{"formula": "MgCp2 adsorbed on hydroxylated monoclinic HfO2(-111), with 2.3 terminal OH, 2.3 bridging OH and 2.3 H2O per nm²", "case": "molecularly adsorbed at 0.76 per nm²", "xc": "r²SCAN+rVV10", "remark": "partly dissociated, with a bond stretched by over 18%; a bond of the surface opens", "shortest bond from adsorbate C to surface Hf [Å]": 2.72, "shortest bond from adsorbate Mg to surface O [Å]": 2.00, "largest change in Mg-C bond length on adsorption [Å]": 1.950, "largest change in C-C bond length on adsorption [Å]": 0.017}
{"formula": "cyclo-CH2CH2CHCHCH adsorbed on the Hf/N-terminated HfN(100) surface", "xc": "rev-vdW-DF2", "remark": "the program warned about an electronic state", "shortest bond from adsorbate C to surface Hf [Å]": 2.53, "longest C-C bond length within the adsorbate [Å]": 1.56}